Calculated properties

PBEsol ΔSCF on r2SCAN geometries gives a Hf atom (bonded to 5 O at 2.01 to 2.20 Å and 1 Ti at 3.43 Å; 2.5 Å from the defect's centre; 2.8 Å into the orthorhombic Hf0.5Zr0.5O2 from the electrode's outer plane that the polarization points away from) at an O vacancy (1.4 Å outside the electrode's outer plane that the polarization points away from) in a stack of TiN(111)/o-Hf0.5Zr0.5O2/TiN(111) capacitor (remark: atoms' shifts narrowly missed their lab check; one small model of the interface; the stack's own moments are left out; a final state screened by an electron from the metal, up to 1 eV under the poorly screened one; the oxide's binding energies are probably too high) a Hf 4f chemical shift with respect to HfF4 vapour (solid's binding energy from the Fermi level, vapour's from the vacuum level) of -8.86 eV.
LAK ΔSCF on r2SCAN geometries gives a Hf atom (bonded to 5 O at 1.97 to 2.23 Å; bonded to the added O; 2.6 Å into the monoclinic HfO2(001) from the electrode's outer plane) at interstitial O (0.9 Å outside the electrode's outer plane) in a stack of TiN(111)/monoclinic HfO2(001)/TiN(111) capacitor (remark: atoms' shifts narrowly missed their lab check; one small model of the interface; a final state screened by an electron from the metal, up to 1 eV under the poorly screened one; the oxide's binding energies are probably too high) a Hf 4f chemical shift with respect to HfF4 vapour (solid's binding energy from the Fermi level, vapour's from the vacuum level) of -9.21 eV.